Computed values

gas-phase reaction MoI → Mo + I by a collision-limit estimate on r²SCAN-D4//PBE0-D3(BJ) (remark: not checked against measurements) => common logarithm of an upper bound on the high-pressure-limit rate constant in s⁻¹ at 200 °C -12.8, common logarithm of an upper bound on the high-pressure-limit rate constant in s⁻¹ at 300 °C -8.1, common logarithm of an upper bound on the high-pressure-limit rate constant in s⁻¹ at 400 °C -4.8
β-Si3N4(0001) with 6.0 OH and 6.0 NH per nm², carrying the product of O-H* + Ru(tmm)(CO)3 → O-Ru(CO)3(tmm·H)*, reaction Ru(CO)3(tmm·H)* + H2 → RuH(CO)3(tmm·H)* + H* (with that H on an atom that held the fragment), 1.50 nm² cell by optB88-vdW//r²SCAN+rVV10 (remark: not checked against measurements; the slab has a lower form) => Ea from the adsorbed state 0.99 eV, transition-state level, with the zero of energy at the separated reactants 0.88 eV, ΔE, separated reactants → adsorbed products 0.21 eV
2H-Se2W, barium dopant on a tungsten site (BaW) by DD-RSH-CAM => lowest stable defect charge state -2 e
non-crystalline InGaZnO4 formed by cooling at 270 kelvin per picosecond, Zn atom (bonded to 4 O; 3.47 Å from the defect) at an O vacancy (charge 0; the missing O was bonded to 2 Ga and 1 Zn; nearest metals Zn at 1.6 Å, Ga at 1.8 Å, Ga at 1.8 Å, Zn at 3.2 Å and In at 3.4 Å) by HSE06 on r²SCAN geometries (remark: such values missed their lab check; a learned potential made the glass) => C_Q (e²qQ/h) of ⁶⁷Zn 22.0 MHz
gas-phase ion-pair formation e⁻ + OiPr → MeCHO⁺ + CH3⁻ + e⁻, parent molecule: isopropoxyl radical by CCSD(T)//ωB97X-D3(BJ) (remark: not checked against measurements) => 0 K thermochemical limit for the reaction 10.35 eV
2×1-reconstructed Si(100) with both atoms of each dimer terminated by one H apiece, reaction [C4H9O3P]H* + Ru(EtCp)2 → [C4H9O3P]Ru(EtCp)* + EtCpH (Ru(EtCp)2 = bis(ethylcyclopentadienyl)ruthenium) at a full inhibitor layer of butylphosphonic acid (bound by BuPO3H2 + H* → PC4H10O3* + H2; 5.1 per nm²), less one molecule per cell,, 1.18 nm² cell, gas at 10 Pa by transition-state theory on r²SCAN+rVV10 (remark: not checked against measurements; with estimated vibrations) => Arrhenius activation energy for desorption of the gaseous product at 250 °C 1.05 eV, log10 of the frequency factor for desorption of the gaseous product in s⁻¹ at 250 °C 17.7, log10 of the desorption rate constant of the gaseous product in s⁻¹ at 250 °C 7.6
clean Co(0001), Ga atom (in C4H10Ga; bonded to 2 C, and to 3 Co of the surface) of reacted GaEt3 (split into C4H10Ga (on Co) and C2H5 (on Co)), coverage 1.19 per nm² by RPBE ΔSCF on r²SCAN+rVV10 geometries (remark: its lab check passed, but had no case like this; its calibration, in a metal, may not carry over; other products may be lower) => binding energy of the Ga 2p3/2 photoemission line (zero at the Fermi level, calibrated using one measured line) 1116.01 eV
F-terminated m-ZrO2(-111) (18.0 F nm⁻²), reaction Zr* + 4 F* + Sn(acac)2(g) → Zr vacancy + ZrF3(acac)(g) + SnF(acac)(g) at a top Zr atom (originally bonded to already come out onto the surface, 6.4 Å from its site, and has 6 F), in a rebuilt form of the surface, 1.33 nm² cell by rev-vdW-DF2//r²SCAN+rVV10 (remark: r2SCAN+rVV10 missed its lab check on which materials etch; the surface has many rebuilt forms, and lower ones may exist; the surface is metastable, as it has a lower form) => overall reaction energy per removed atom 1.63 eV